Mo(100) slab, initially bare, with Cl surface coverage of 1.3 atoms per square nanometre, surface unit cell of 0.79 nm²; r2SCAN+rVV10 (remark: a rebuilt layer, which a real surface needn't reach; from a provisional projection; r2SCAN+rVV10's magnetism here may be an artefact); ⟨ICOHP⟩ of Cl–Mo bonds, added Cl bound to 2 Mo -2.52 eV; mean Cl-Mo bond order (ICOBI) for added Cl bonded to 2 Mo 0.37